According to DFT (r2SCAN), Cu2GeTeS2 (Imm2) has a formation energy per atom of -0.30 eV atom⁻¹.
According to DFT (r2SCAN), Y4Ni2InB6 (R-3m) has a formation energy per atom of -0.59 eV atom⁻¹.